Calculated properties

hybrid DFT (HSE06) predicts that Mn on Ga's site next to S on N's site in wurtzite GaN (P63mc) (charge 0, spin 5/2, about Cs symmetry, nucleus: Ga with 4 N at 1.91 to 1.96 Å, 3.02 Å from the atom with the most spin, mean of 2 alike) (remark: the isotropic part lacks core polarization) has a smallest-magnitude principal value of the ⁶⁹Ga hyperfine tensor of 5.28 MHz, an intermediate-magnitude principal value of the ⁶⁹Ga hyperfine tensor of 6.34 MHz and a largest-magnitude principal value of the ⁶⁹Ga hyperfine tensor of 7.63 MHz.